Simulation summary

1. C₉H₁₆O₅Si₂ (C2/c, no. 15): r2SCAN+rVV10 energy above hull (E_hull) 229 meV per atom, crystal binding energy relative to isolated atoms 4.67 eV atom⁻¹, crystal density 1.58 g cm⁻³
2. NbFe2Ni (P4/mmm): DFT (r2SCAN) L* value 83, CIELAB a* -1, CIE 1976 b* coordinate 2, chroma C* 2
3. FeAl₆ (Cmcm, no. 63): DFT (r2SCAN) elastic stiffness constant C11 264 GPa, elastic stiffness constant C12 51.2 GPa, elastic stiffness constant C13 66.4 GPa, elastic stiffness constant C22 214 GPa, elastic stiffness constant C23 90.4 GPa, elastic stiffness constant C33 177 GPa
4. Mg₂Ir₂Al (P4/mbm, no. 127): DFT (r2SCAN) Drude plasma frequency 4.04 eV, root mean square (RMS) electron velocity on the Fermi surface 8.24 ×10⁵ m/s, product of resistivity and mean free path 27.1 ×10⁻¹⁶ Ω m², minimum plasma frequency 2.65 eV, max. plasma freq. 5.91 eV, resistivity × MFP along the best axis 13.2 ×10⁻¹⁶ Ω m²
5. AgV2Te4 (I41/amd): r2SCAN+rVV10 enthalpy of formation -0.37 eV atom⁻¹
6. ScHfSnC (P6̄m2, no. 187): DFT (r2SCAN) enthalpy of formation -0.84 eV atom⁻¹
7. Nb₁₂RuAl₃ (Pmmm, no. 47): DFT (r2SCAN) absorption cross section per unit volume of a small sphere in water from 400 to 700 nm 11 μm²/μm³, absorption cross section per unit volume of a small sphere in water from 700 to 1350 nm 3.2 μm²/μm³
8. RbFeCrTe₃ (P2₁/m, no. 11): r2SCAN+rVV10 distance between the nearest iron and tellurium atoms 2.61 angstrom, distance between the nearest chromium and tellurium atoms 2.73 angstrom, distance between the nearest rubidium and tellurium atoms 3.60 angstrom
9. GdNiSn (Pnma, no. 62): DFT (r2SCAN) absorption cross section per unit volume of a small sphere in water from 400 to 700 nm 16 μm²/μm³, absorption cross section per unit volume of a small sphere in water from 700 to 1350 nm 7.0 μm²/μm³
10. K2Mn2(SO4)3 (P213): hybrid DFT (HSE06) calculated Eg (direct) 6.01 eV
11. Ag₃TeBr₂Cl₆ (C2/m, no. 12): r2SCAN+rVV10 distance between the nearest tellurium and chlorine atoms 2.55 angstrom, distance between the nearest silver and bromine atoms 2.63 angstrom
12. TlGeRuO6 (P312): DFT (r2SCAN) average Bader volume of Tl 15.6 Å^3, average Bader volume of Ge 6.1 Å^3, average Bader volume of Ru 9.8 Å^3, average Bader volume of O 12.2 Å^3